Relaxed structures from a DFT study of Cr on Hf's site in HfZrO4 (P-1)

They can include metastable forms and reference structures, such as a clean host or a free molecule. Learned potentials proposed many of the starting structures, and made any amorphous part.

A periodic cell (CrHf11O48Zr12, charge -4, net moment 4 μB), relaxed in HSE06 with forces of up to 0.10 eV/Å left:
72
Lattice="-6.0065 5.1987 -5.2178 -6.0416 -5.2094 -5.2139 -3.3502 0.0228 10.493" pbc="T T T"
O -8.542 -0.915 -6.994
Zr -10.255 0.249 -6.756
Hf -7.352 -2.407 -6.27
Hf -7.33 2.837 -6.283
O -9.029 1.731 -6.003
O -10.915 -1.274 -5.34
O -6.299 -3.914 -5.104
O -11.334 1.296 -5.062
O -6.252 1.327 -5.082
O -8.134 -1.75 -4.381
O -8.075 3.497 -4.41
Hf -9.891 -2.809 -4.122
Hf -9.795 2.38 -4.098
Zr -6.9 -0.264 -3.682
Zr -11.993 -0.246 -3.63
O -8.623 0.865 -3.398
O -5.364 -1.36 -2.705
O -5.316 3.832 -2.73
O -10.336 -1.36 -2.632
O -5.816 1.345 -2.494
O -10.927 1.375 -2.446
O -5.947 -3.974 -2.35
O -7.632 -0.862 -1.762
O -2.514 -0.868 -1.797
O -7.642 4.313 -1.811
O -12.742 -0.863 -1.729
Zr -9.386 0.208 -1.491
Zr -4.263 0.197 -1.524
Zr -14.475 0.277 -1.439
Hf -6.463 -2.414 -1.07
Hf -6.483 2.843 -1.079
O -8.184 1.73 -0.79
O -3.072 1.726 -0.808
O -8.19 -3.452 -0.746
O -10.033 -1.268 -0.061
O -4.873 -1.27 -0.09
O -5.392 1.259 0.098
O -10.495 1.269 0.166
O -7.204 -1.747 0.845
O -7.23 3.455 0.796
O -12.332 -1.763 0.862
Hf -8.92 -2.825 1.126
Hf -8.912 2.396 1.106
Zr -0.858 -0.148 1.546
Zr -11.198 -0.21 1.597
Zr -6 -0.222 1.564
O -7.784 0.845 1.813
O -2.664 0.87 1.786
O -7.798 -4.353 1.853
O -12.874 0.787 1.892
O -9.575 -1.357 2.538
O -4.413 -1.369 2.533
O -9.555 3.853 2.562
O -5.05 1.379 2.689
O -10.079 -3.848 2.796
O -10.066 1.361 2.795
O -6.75 -0.853 3.465
Zr -8.49 0.249 3.73
Zr -3.392 0.251 3.679
Hf -5.561 -2.362 4.196
Hf -5.526 2.823 4.163
O -7.261 -3.465 4.43
O -7.288 1.748 4.451
O -9.265 -1.114 5.09
O -3.97 -1.265 5.156
O -9.095 3.982 5.169
O -4.492 1.28 5.383
O -6.26 -1.69 6.07
Cr -7.966 -2.694 6.215
Hf -8.029 2.403 6.364
Zr -5.118 -0.224 6.782
O -6.863 0.881 7.069

A periodic cell (CrHf11O48Zr12, charge -3, net moment 5 μB), relaxed in HSE06 with forces of up to 0.10 eV/Å left:
72
Lattice="-6.0065 5.1987 -5.2178 -6.0416 -5.2094 -5.2139 -3.3502 0.0228 10.493" pbc="T T T"
O -8.541 -0.92 -6.996
Zr -10.245 0.244 -6.759
Hf -7.347 -2.406 -6.278
Hf -7.334 2.837 -6.276
O -9.047 1.734 -5.997
O -10.935 -1.265 -5.322
O -6.293 -3.914 -5.095
O -6.25 1.324 -5.082
O -11.358 1.284 -5.028
O -8.129 -1.76 -4.379
O -8.075 3.494 -4.399
Hf -9.856 -2.835 -4.13
Hf -9.793 2.385 -4.092
Zr -6.9 -0.261 -3.697
Zr -12.047 -0.214 -3.67
O -8.617 0.871 -3.391
O -5.379 -1.356 -2.706
O -10.483 -1.341 -2.714
O -5.313 3.822 -2.718
O -5.82 1.337 -2.488
O -10.919 1.335 -2.439
O -5.934 -3.977 -2.338
O -12.775 -0.863 -1.753
O -7.672 -0.892 -1.784
O -2.511 -0.867 -1.793
O -7.638 4.301 -1.786
Zr -9.359 0.219 -1.482
Zr -4.263 0.187 -1.522
Zr -14.484 0.276 -1.426
Hf -6.468 -2.409 -1.08
Hf -6.455 2.828 -1.078
O -8.208 -3.462 -0.766
O -8.182 1.732 -0.775
O -3.065 1.722 -0.804
O -10.036 -1.272 -0.104
O -4.884 -1.286 -0.103
O -5.384 1.265 0.103
O -10.481 1.271 0.17
O -7.222 -1.74 0.821
O -7.179 3.463 0.846
O -12.332 -1.757 0.853
Hf -8.931 -2.806 1.113
Hf -8.924 2.394 1.133
Zr -11.203 -0.204 1.592
Zr -5.997 -0.231 1.57
Zr -0.847 -0.153 1.554
O -7.767 -4.338 1.834
O -7.771 0.873 1.821
O -2.64 0.861 1.801
O -12.876 0.787 1.892
O -9.576 -1.342 2.516
O -4.394 -1.379 2.556
O -9.554 3.866 2.564
O -4.978 1.39 2.721
O -10.052 -3.839 2.788
O -10.069 1.374 2.792
O -6.741 -0.843 3.475
Zr -8.487 0.249 3.724
Zr -3.372 0.228 3.701
Hf -5.565 -2.362 4.195
Hf -5.555 2.831 4.159
O -7.265 -3.459 4.41
O -7.29 1.754 4.453
O -9.269 -1.116 5.081
O -3.945 -1.265 5.164
O -9.096 3.981 5.175
O -4.487 1.282 5.381
O -6.251 -1.699 6.067
Cr -7.967 -2.692 6.208
Hf -8.029 2.399 6.367
Zr -5.123 -0.22 6.783
O -6.862 0.879 7.071

A periodic cell (CrHf11O48Zr12, charge +2), relaxed in DD-RSH-CAM with forces of up to 0.12 eV/Å left:
72
Lattice="-6.0065 5.1987 -5.2178 -6.0416 -5.2094 -5.2139 -3.3502 0.0228 10.493" pbc="T T T"
O -8.607 -0.857 -7.159
Zr -10.324 0.166 -6.578
Hf -7.37 -2.286 -6.32
Hf -7.359 2.826 -6.281
O -9.057 1.671 -5.993
O -10.967 -1.291 -5.281
O -6.228 1.37 -5.07
O -6.013 -3.763 -4.941
O -11.341 1.268 -4.95
O -8.187 -1.621 -4.511
O -8.135 3.565 -4.475
Hf -9.814 -2.816 -4.06
Hf -9.765 2.396 -4.113
Zr -6.924 -0.22 -3.776
Zr -12.075 -0.233 -3.625
O -8.565 0.905 -3.375
O -5.294 -1.909 -3.187
O -10.481 -1.343 -2.681
O -5.346 3.775 -2.68
O -5.75 1.205 -2.449
O -10.86 1.337 -2.411
O -5.961 -4.16 -2.159
O -7.534 -0.978 -1.909
O -2.577 -0.954 -1.907
O -12.794 -0.87 -1.755
O -7.746 4.183 -1.849
Zr -9.297 0.19 -1.513
Zr -14.487 0.225 -1.418
Zr -4.139 0.282 -1.435
Hf -6.484 2.775 -1.058
Hf -6.508 -2.516 -1.029
O -8.205 -3.558 -0.672
O -8.162 1.651 -0.718
O -2.954 1.68 -0.705
O -4.942 -1.28 -0.241
O -10.002 -1.257 -0.086
O -10.53 1.298 0.181
O -5.309 1.295 0.179
O -7.232 -1.722 0.797
O -12.377 -1.6 0.811
O -7.253 3.53 0.787
Hf -8.942 2.404 1.136
Hf -8.919 -2.83 1.161
Zr -11.062 -0.238 1.525
Zr -6.059 -0.214 1.512
Zr -0.864 -0.193 1.614
O -7.727 0.931 1.85
O -13.102 1.199 1.781
O -7.723 -4.267 1.945
O -2.542 0.959 1.91
O -9.613 -1.332 2.482
O -4.487 -1.331 2.463
O -9.568 3.896 2.554
O -4.888 1.346 2.79
O -10.055 1.366 2.772
O -10.071 -3.869 2.855
O -6.769 -0.869 3.405
Zr -3.352 0.213 3.728
Zr -8.435 0.301 3.741
Hf -5.551 -2.373 4.081
Hf -5.544 2.836 4.183
O -7.326 -3.372 4.48
O -7.248 1.752 4.51
O -9.257 -1.086 5.019
O -4.14 -1.253 5.164
O -9.159 4.037 5.189
O -4.47 1.313 5.434
O -6.536 -1.748 5.969
Cr -7.823 -2.815 6.218
Hf -8.008 2.417 6.381
Zr -5.102 -0.139 6.84
O -6.804 0.931 7.124

A periodic cell (CrHf11O48Zr12, charge +1, net moment 1 μB), relaxed in DD-RSH-CAM with forces of up to 0.13 eV/Å left:
72
Lattice="-6.0065 5.1987 -5.2178 -6.0416 -5.2094 -5.2139 -3.3502 0.0228 10.493" pbc="T T T"
O -8.585 -0.884 -7.119
Zr -10.311 0.187 -6.628
Hf -7.377 -2.364 -6.316
Hf -7.351 2.823 -6.294
O -9.06 1.687 -6.025
O -10.953 -1.29 -5.295
O -6.221 1.28 -5.092
O -6.123 -3.782 -4.966
O -11.339 1.267 -4.991
O -8.147 -1.657 -4.495
O -8.11 3.521 -4.46
Hf -9.82 -2.824 -4.085
Hf -9.775 2.393 -4.105
Zr -6.909 -0.25 -3.708
Zr -12.062 -0.226 -3.638
O -8.588 0.902 -3.365
O -5.369 -1.617 -2.932
O -10.484 -1.348 -2.69
O -5.331 3.804 -2.704
O -5.777 1.258 -2.459
O -10.895 1.338 -2.414
O -5.934 -4.109 -2.245
O -7.618 -0.942 -1.854
O -2.555 -0.928 -1.869
O -12.804 -0.895 -1.778
O -7.717 4.211 -1.846
Zr -9.325 0.213 -1.497
Zr -4.186 0.236 -1.481
Zr -14.475 0.25 -1.419
Hf -6.471 -2.466 -1.093
Hf -6.473 2.792 -1.066
O -8.192 -3.536 -0.712
O -8.149 1.666 -0.719
O -2.99 1.676 -0.742
O -4.926 -1.279 -0.181
O -10.029 -1.267 -0.076
O -10.485 1.275 0.181
O -5.319 1.281 0.162
O -7.233 -1.709 0.777
O -12.399 -1.598 0.813
O -7.235 3.528 0.787
Hf -8.913 -2.833 1.138
Hf -8.923 2.403 1.135
Zr -11.089 -0.236 1.55
Zr -6.042 -0.235 1.511
Zr -0.864 -0.187 1.583
O -7.719 -4.269 1.928
O -7.713 0.931 1.877
O -2.565 0.933 1.878
O -12.979 1.145 1.853
O -9.604 -1.337 2.516
O -4.479 -1.335 2.479
O -9.585 3.874 2.536
O -10.055 -3.869 2.842
O -10.052 1.349 2.775
O -4.891 1.349 2.782
O -6.781 -0.9 3.391
Zr -3.344 0.213 3.728
Zr -8.432 0.273 3.735
Hf -5.581 -2.382 4.145
Hf -5.551 2.835 4.176
O -7.289 -3.447 4.535
O -7.25 1.73 4.509
O -4.082 -1.271 5.144
O -9.101 -1.241 5.105
O -9.15 4.008 5.167
O -4.465 1.292 5.419
O -6.462 -1.673 6
Cr -8.054 -2.558 6.112
Hf -8.021 2.406 6.376
Zr -5.145 -0.202 6.796
O -6.812 0.946 7.124

A periodic cell (CrHf11O48Zr12, net moment 2 μB), relaxed in DD-RSH-CAM with forces of up to 0.17 eV/Å left:
72
Lattice="-6.0065 5.1987 -5.2178 -6.0416 -5.2094 -5.2139 -3.3502 0.0228 10.493" pbc="T T T"
O -8.59 -0.876 -7.11
Zr -10.301 0.244 -6.703
Hf -7.363 -2.366 -6.307
Hf -7.345 2.81 -6.295
O -9.043 1.691 -5.986
O -10.947 -1.269 -5.335
O -6.219 1.252 -5.09
O -6.121 -3.848 -5.027
O -11.337 1.279 -5.013
O -8.134 -1.68 -4.482
O -8.09 3.521 -4.448
Hf -9.817 -2.826 -4.123
Hf -9.755 2.375 -4.099
Zr -6.855 -0.299 -3.688
Zr -12.054 -0.22 -3.665
O -8.565 0.895 -3.354
O -5.339 -1.456 -2.749
O -10.492 -1.349 -2.716
O -5.339 3.829 -2.731
O -5.776 1.301 -2.467
O -10.891 1.336 -2.431
O -5.943 -4.031 -2.293
O -2.534 -0.928 -1.865
O -7.664 -0.952 -1.839
O -12.802 -0.9 -1.796
O -7.697 4.243 -1.836
Zr -9.32 0.211 -1.501
Zr -4.226 0.182 -1.513
Zr -14.486 0.228 -1.444
Hf -6.447 -2.421 -1.086
Hf -6.459 2.81 -1.079
O -2.997 1.674 -0.764
O -8.189 -3.511 -0.716
O -8.151 1.684 -0.725
O -10.055 -1.25 -0.086
O -4.904 -1.274 -0.111
O -5.334 1.275 0.147
O -10.484 1.302 0.18
O -12.388 -1.651 0.807
O -7.237 -1.687 0.789
O -7.223 3.525 0.79
Hf -8.924 -2.803 1.129
Hf -8.909 2.391 1.137
Zr -11.182 -0.193 1.539
Zr -6.028 -0.227 1.532
Zr -0.854 -0.176 1.555
O -12.989 1.079 1.807
O -7.722 -4.261 1.914
O -7.711 0.92 1.879
O -2.57 0.93 1.863
O -9.626 -1.32 2.512
O -4.459 -1.342 2.507
O -9.573 3.88 2.53
O -10.056 -3.867 2.812
O -4.891 1.342 2.769
O -10.039 1.354 2.784
O -6.773 -0.912 3.404
Zr -3.321 0.234 3.728
Zr -8.453 0.231 3.751
Hf -5.539 -2.373 4.135
Hf -5.56 2.83 4.164
O -7.229 -3.502 4.523
O -7.258 1.715 4.492
O -9.099 -1.28 5.128
O -4.066 -1.253 5.148
O -9.135 3.972 5.147
O -4.464 1.297 5.406
O -6.457 -1.698 5.994
Cr -7.858 -2.807 6.15
Hf -8.026 2.395 6.363
Zr -5.145 -0.194 6.794
O -6.819 0.923 7.105

A periodic cell (CrHf11O48Zr12, charge -1, net moment 3 μB), relaxed in DD-RSH-CAM with forces of up to 0.19 eV/Å left:
72
Lattice="-6.0065 5.1987 -5.2178 -6.0416 -5.2094 -5.2139 -3.3502 0.0228 10.493" pbc="T T T"
O -8.574 -0.898 -7.068
Zr -10.269 0.259 -6.749
Hf -7.348 -2.393 -6.304
Hf -7.339 2.816 -6.299
O -9.036 1.705 -5.971
O -10.946 -1.267 -5.336
O -6.221 -3.909 -5.069
O -6.226 1.246 -5.088
O -11.337 1.288 -5.018
O -8.123 -1.699 -4.461
O -8.082 3.514 -4.439
Hf -9.823 -2.822 -4.125
Hf -9.758 2.377 -4.091
Zr -6.869 -0.291 -3.68
Zr -12.051 -0.214 -3.666
O -8.572 0.895 -3.351
O -5.354 -1.429 -2.735
O -10.488 -1.346 -2.721
O -5.34 3.82 -2.737
O -5.784 1.307 -2.467
O -10.896 1.338 -2.429
O -5.948 -4.02 -2.304
O -12.794 -0.89 -1.786
O -7.672 -0.946 -1.827
O -2.521 -0.903 -1.835
O -7.689 4.253 -1.828
Zr -9.335 0.217 -1.49
Zr -4.226 0.189 -1.519
Zr -14.488 0.25 -1.444
Hf -6.451 -2.423 -1.085
Hf -6.452 2.821 -1.082
O -3.021 1.696 -0.777
O -8.194 -3.502 -0.724
O -8.14 1.683 -0.726
O -10.058 -1.26 -0.098
O -4.904 -1.272 -0.11
O -5.339 1.27 0.146
O -10.47 1.291 0.177
O -12.374 -1.695 0.818
O -7.238 -1.69 0.792
O -7.21 3.514 0.799
Hf -8.944 -2.797 1.134
Hf -8.91 2.392 1.135
Zr -6.028 -0.23 1.538
Zr -0.844 -0.173 1.539
Zr -11.24 -0.169 1.57
O -2.583 0.918 1.848
O -7.729 -4.272 1.888
O -7.71 0.918 1.873
O -12.93 0.976 1.858
O -9.613 -1.318 2.525
O -4.464 -1.341 2.505
O -9.568 3.879 2.529
O -10.045 -3.847 2.795
O -4.897 1.347 2.764
O -10.029 1.364 2.788
O -6.772 -0.898 3.412
Zr -8.468 0.226 3.74
Zr -3.321 0.232 3.721
Hf -5.557 -2.368 4.168
Hf -5.564 2.828 4.161
O -7.262 -3.475 4.491
O -7.268 1.715 4.483
O -9.1 -1.276 5.138
O -4.002 -1.258 5.124
O -9.118 3.951 5.142
O -4.466 1.288 5.39
O -6.321 -1.683 6.02
Cr -7.931 -2.724 6.135
Hf -8.028 2.389 6.362
Zr -5.142 -0.222 6.776
O -6.832 0.906 7.097

A periodic cell (CrHf11O48Zr12, charge -2, net moment 4 μB), relaxed in DD-RSH-CAM:
72
Lattice="-6.0065 5.1987 -5.2178 -6.0416 -5.2094 -5.2139 -3.3502 0.0228 10.493" pbc="T T T"
O -8.521 -0.945 -7.002
Zr -10.196 0.193 -6.722
Hf -7.313 2.821 -6.272
Hf -7.293 -2.433 -6.244
O -9.024 1.71 -5.975
O -10.927 -1.281 -5.308
O -6.398 -4.04 -5.188
O -6.225 1.313 -5.051
O -11.336 1.268 -5.038
O -8.118 -1.736 -4.379
O -8.066 3.507 -4.407
Hf -9.812 -2.833 -4.102
Hf -9.778 2.387 -4.089
Cr -4.462 -2.76 -3.665
Zr -12.043 -0.226 -3.652
Zr -6.892 -0.25 -3.69
O -8.59 0.898 -3.355
O -10.471 -1.357 -2.7
O -5.31 3.864 -2.709
O -5.384 -1.251 -2.635
O -5.775 1.371 -2.451
O -5.788 -3.866 -2.424
O -10.896 1.33 -2.439
O -12.776 -0.923 -1.781
O -7.683 -0.921 -1.786
O -2.515 -0.897 -1.797
O -7.623 4.312 -1.785
Zr -9.346 0.217 -1.477
Zr -4.22 0.221 -1.491
Zr -14.474 0.263 -1.426
Hf -6.45 -2.388 -1.054
Hf -6.444 2.829 -1.06
O -8.167 -3.495 -0.754
O -3.053 1.733 -0.767
O -8.148 1.71 -0.746
O -10.024 -1.29 -0.09
O -4.886 -1.276 -0.072
O -10.449 1.252 0.189
O -5.349 1.257 0.164
O -12.312 -1.754 0.849
O -7.203 -1.725 0.833
O -7.185 3.474 0.829
Hf -8.925 -2.831 1.129
Hf -8.908 2.387 1.139
Zr -0.832 -0.162 1.512
Zr -11.147 -0.243 1.602
Zr -6.018 -0.229 1.573
O -7.746 -4.346 1.824
O -12.806 0.78 1.911
O -7.715 0.891 1.863
O -2.587 0.888 1.854
O -9.549 -1.353 2.533
O -4.448 -1.345 2.528
O -9.571 3.847 2.553
O -10.024 -3.839 2.753
O -10.015 1.349 2.814
O -4.893 1.337 2.772
O -6.754 -0.874 3.459
Zr -3.317 0.203 3.738
Zr -8.474 0.224 3.779
Hf -5.635 -2.409 4.231
Hf -5.554 2.813 4.175
O -7.249 -3.534 4.368
O -7.259 1.71 4.5
O -3.962 -1.27 5.147
O -9.254 -1.134 5.116
O -9.072 3.928 5.176
O -4.44 1.259 5.373
O -6.247 -1.718 6.086
Hf -8.008 2.406 6.386
Zr -5.119 -0.231 6.792
O -6.827 0.894 7.112

A periodic cell (CrHf11O48Zr12, charge -3, net moment 1 μB), relaxed in DD-RSH-CAM with forces of up to 0.13 eV/Å left:
72
Lattice="-6.0065 5.1987 -5.2178 -6.0416 -5.2094 -5.2139 -3.3502 0.0228 10.493" pbc="T T T"
O -8.495 -0.896 -7.022
Zr -10.271 0.269 -6.773
Hf -7.323 -2.402 -6.277
Hf -7.335 2.833 -6.259
O -8.969 1.716 -5.91
O -6.447 -4.043 -5.252
O -10.972 -1.272 -5.283
O -11.375 1.299 -5.033
O -6.221 1.305 -5.049
O -8.137 -1.725 -4.397
O -8.077 3.521 -4.399
Hf -9.839 -2.814 -4.117
Hf -9.77 2.393 -4.096
Cr -4.501 -2.75 -3.726
Zr -6.908 -0.251 -3.689
Zr -12.05 -0.217 -3.662
O -8.593 0.906 -3.333
O -10.48 -1.346 -2.698
O -5.344 3.845 -2.722
O -5.384 -1.228 -2.644
O -5.969 -3.838 -2.542
O -5.792 1.374 -2.451
O -10.906 1.33 -2.437
O -12.799 -0.918 -1.796
O -7.691 -0.919 -1.799
O -2.519 -0.871 -1.802
O -7.648 4.319 -1.791
Zr -9.347 0.223 -1.473
Zr -4.235 0.23 -1.496
Zr -14.502 0.278 -1.444
Hf -6.419 -2.4 -1.081
Hf -6.455 2.849 -1.068
O -8.175 -3.499 -0.761
O -3.086 1.771 -0.795
O -8.157 1.713 -0.739
O -10.041 -1.28 -0.093
O -4.877 -1.262 -0.074
O -10.462 1.269 0.189
O -5.368 1.263 0.156
O -12.339 -1.732 0.838
O -7.214 -1.701 0.811
O -7.225 3.503 0.817
Hf -8.931 -2.814 1.105
Hf -8.921 2.397 1.138
Zr -0.835 -0.136 1.501
Zr -11.175 -0.224 1.617
Zr -6.03 -0.225 1.561
O -7.749 -4.314 1.828
O -2.645 0.881 1.825
O -12.828 0.829 1.882
O -7.723 0.908 1.866
O -9.539 -1.334 2.523
O -4.472 -1.34 2.524
O -9.586 3.87 2.531
O -10.043 -3.814 2.718
O -10.019 1.37 2.812
O -4.927 1.354 2.767
O -6.776 -0.878 3.446
Zr -3.334 0.222 3.717
Zr -8.489 0.231 3.775
Hf -5.644 -2.403 4.222
Hf -5.573 2.828 4.169
O -7.264 -3.533 4.389
O -7.265 1.71 4.496
O -3.989 -1.261 5.134
O -9.247 -1.15 5.123
O -9.072 3.937 5.163
O -4.455 1.273 5.357
O -6.276 -1.697 6.069
Hf -8.028 2.414 6.386
Zr -5.133 -0.219 6.777
O -6.837 0.909 7.105

A periodic cell (CrHf11O48Zr12, charge -4, net moment 2 μB), relaxed in DD-RSH-CAM with forces of up to 0.14 eV/Å left:
72
Lattice="-6.0065 5.1987 -5.2178 -6.0416 -5.2094 -5.2139 -3.3502 0.0228 10.493" pbc="T T T"
O -8.545 -0.932 -7.014
Zr -10.231 0.25 -6.749
Hf -7.338 -2.398 -6.273
Hf -7.304 2.904 -6.264
O -9.031 1.742 -5.989
O -10.952 -1.274 -5.324
O -6.232 1.321 -5.061
O -6.257 -3.86 -5.044
O -11.335 1.279 -5.039
O -8.154 -1.719 -4.418
O -8.076 3.529 -4.421
Hf -9.838 -2.836 -4.126
Hf -9.776 2.381 -4.108
Zr -6.916 -0.258 -3.672
Zr -12.065 -0.214 -3.65
O -8.608 0.899 -3.385
O -10.487 -1.369 -2.734
O -5.392 -1.327 -2.685
O -5.327 3.84 -2.704
O -5.815 1.342 -2.463
O -10.953 1.365 -2.488
O -5.916 -3.981 -2.323
O -2.576 -0.901 -1.853
O -7.7 -0.983 -1.828
O -12.83 -0.943 -1.827
O -7.675 4.282 -1.829
Zr -9.413 0.189 -1.484
Zr -4.253 0.182 -1.537
Zr -14.547 0.232 -1.449
Hf -6.463 -2.406 -1.091
Hf -6.479 2.834 -1.076
Hf -11.581 -2.329 -1.039
O -3.047 1.699 -0.778
O -8.192 -3.513 -0.741
O -8.167 1.726 -0.736
O -4.906 -1.272 -0.093
O -9.96 -1.358 -0.037
O -5.365 1.26 0.149
O -10.492 1.314 0.207
O -12.318 -1.735 0.844
O -7.209 -1.73 0.829
O -7.212 3.503 0.796
Hf -8.958 -2.815 1.144
Hf -8.919 2.386 1.116
Zr -6.036 -0.23 1.549
Zr -0.825 -0.143 1.509
Zr -11.192 -0.195 1.591
O -7.783 -4.347 1.822
O -2.597 0.903 1.838
O -12.851 0.808 1.914
O -7.714 0.91 1.859
O -9.572 -1.327 2.548
O -4.467 -1.332 2.502
O -9.586 3.867 2.512
O -10.101 -3.817 2.76
O -4.899 1.348 2.765
O -10.015 1.378 2.811
O -6.768 -0.857 3.432
Zr -3.331 0.225 3.727
Zr -8.487 0.268 3.769
Hf -5.616 -2.393 4.181
O -7.263 -3.477 4.38
O -7.257 1.725 4.489
O -3.971 -1.258 5.115
O -9.269 -1.108 5.103
O -8.994 3.918 5.221
O -4.465 1.254 5.372
O -6.273 -1.674 6.027
Cr -7.963 -2.715 6.211
Hf -8.03 2.414 6.376
Zr -5.151 -0.222 6.768
O -6.857 0.896 7.091

A periodic cell (CrHf11O48Zr12, charge -4, net moment 6 μB), relaxed in DD-RSH-CAM with forces of up to 0.12 eV/Å left:
72
Lattice="-6.0065 5.1987 -5.2178 -6.0416 -5.2094 -5.2139 -3.3502 0.0228 10.493" pbc="T T T"
O -8.554 -0.938 -7.011
Zr -10.249 0.246 -6.752
Hf -7.357 -2.41 -6.27
Hf -7.336 2.835 -6.283
O -9.02 1.713 -5.984
O -10.925 -1.276 -5.345
O -6.297 -3.92 -5.106
O -11.326 1.303 -5.066
O -6.24 1.331 -5.075
O -8.139 -1.739 -4.392
O -8.084 3.513 -4.426
Hf -9.882 -2.81 -4.121
Hf -9.799 2.387 -4.099
Zr -6.907 -0.26 -3.683
Zr -12.003 -0.236 -3.634
O -8.618 0.879 -3.38
O -5.38 -1.347 -2.709
O -5.329 3.837 -2.738
O -10.349 -1.358 -2.633
O -5.805 1.343 -2.485
O -10.914 1.369 -2.441
O -5.931 -3.977 -2.35
O -7.652 -0.881 -1.787
O -2.526 -0.881 -1.812
O -7.649 4.307 -1.822
O -12.757 -0.871 -1.746
Zr -9.381 0.203 -1.494
Zr -4.261 0.199 -1.519
Zr -14.473 0.282 -1.442
Hf -6.47 -2.414 -1.073
Hf -6.484 2.836 -1.074
O -8.174 1.711 -0.775
O -3.06 1.709 -0.785
O -8.194 -3.477 -0.747
O -10.05 -1.27 -0.072
O -4.883 -1.275 -0.103
O -5.377 1.268 0.107
O -10.484 1.265 0.169
O -12.343 -1.746 0.846
O -7.226 -1.736 0.811
O -7.242 3.463 0.777
Hf -8.92 -2.819 1.118
Hf -8.907 2.39 1.106
Zr -0.859 -0.147 1.543
Zr -11.198 -0.212 1.599
Zr -5.993 -0.23 1.574
O -7.774 0.862 1.836
O -2.647 0.886 1.812
O -7.803 -4.337 1.868
O -12.854 0.797 1.918
O -9.584 -1.352 2.529
O -4.385 -1.366 2.55
O -9.575 3.855 2.552
O -5 1.385 2.713
O -10.073 -3.845 2.798
O -10.057 1.356 2.805
O -6.752 -0.866 3.452
Zr -8.485 0.249 3.727
Zr -3.385 0.232 3.681
Hf -5.565 -2.367 4.193
Hf -5.539 2.83 4.161
O -7.251 -3.482 4.446
O -7.28 1.735 4.468
O -3.976 -1.267 5.146
O -9.282 -1.111 5.083
O -9.107 3.98 5.161
O -4.483 1.274 5.377
O -6.262 -1.666 6.048
Cr -7.967 -2.689 6.227
Hf -8.027 2.404 6.367
Zr -5.126 -0.222 6.781
O -6.85 0.901 7.092

A periodic cell (CrHf11O48Zr12, charge -3, net moment 3 μB), relaxed in DD-RSH-CAM:
72
Lattice="-6.0065 5.1987 -5.2178 -6.0416 -5.2094 -5.2139 -3.3502 0.0228 10.493" pbc="T T T"
O -8.557 -0.942 -7.022
Zr -10.238 0.245 -6.755
Hf -7.347 -2.41 -6.282
Hf -7.345 2.836 -6.272
O -9.041 1.716 -5.97
O -10.945 -1.27 -5.326
O -6.293 -3.921 -5.1
O -6.243 1.327 -5.074
O -11.357 1.285 -5.025
O -8.145 -1.73 -4.408
O -8.085 3.518 -4.415
Hf -9.846 -2.836 -4.132
Hf -9.81 2.406 -4.087
Zr -6.911 -0.254 -3.7
Zr -12.055 -0.209 -3.673
O -8.614 0.899 -3.368
O -10.495 -1.336 -2.726
O -5.401 -1.334 -2.707
O -5.33 3.826 -2.726
O -5.811 1.337 -2.483
O -10.919 1.323 -2.435
O -5.918 -3.984 -2.332
O -12.795 -0.892 -1.783
O -7.698 -0.916 -1.821
O -2.525 -0.883 -1.812
O -7.639 4.301 -1.795
Zr -9.355 0.222 -1.487
Zr -4.259 0.19 -1.515
Zr -14.481 0.278 -1.427
Hf -6.477 -2.407 -1.086
Hf -6.452 2.821 -1.075
O -8.204 -3.494 -0.764
O -8.165 1.714 -0.755
O -3.043 1.701 -0.781
O -10.061 -1.273 -0.122
O -4.887 -1.29 -0.117
O -5.355 1.274 0.1
O -10.469 1.276 0.177
O -12.348 -1.734 0.83
O -7.269 -1.727 0.762
O -7.193 3.481 0.825
Hf -8.927 -2.803 1.099
Hf -8.917 2.386 1.14
Zr -0.846 -0.152 1.546
Zr -5.997 -0.25 1.577
Zr -11.206 -0.206 1.592
O -2.612 0.888 1.833
O -7.756 -4.316 1.853
O -12.855 0.803 1.921
O -7.773 0.89 1.852
O -9.595 -1.343 2.507
O -4.339 -1.364 2.596
O -9.572 3.862 2.556
O -10.041 -3.846 2.79
O -10.064 1.367 2.806
O -4.913 1.386 2.753
O -6.751 -0.864 3.461
Zr -8.486 0.247 3.724
Zr -3.352 0.212 3.709
Hf -5.572 -2.367 4.192
Hf -5.566 2.827 4.155
O -7.247 -3.493 4.435
O -7.282 1.73 4.477
O -9.281 -1.115 5.074
O -3.962 -1.257 5.164
O -9.107 3.98 5.164
O -4.477 1.273 5.373
O -6.255 -1.672 6.046
Cr -7.964 -2.688 6.225
Hf -8.027 2.4 6.368
Zr -5.131 -0.221 6.786
O -6.846 0.906 7.098
